With HISS, we obtain for carbon on the oxygen site with added fluorine near the interface of a-HfO₂ on a-In₂O₃ (2.3 Å from interface 1 on the amorphous In₂O₃ side) (remark: one site in one model; shallow levels aren't counted; includes a wider rearrangement of the stack) a stable charge state across the a-In₂O₃ band gap of 5 e.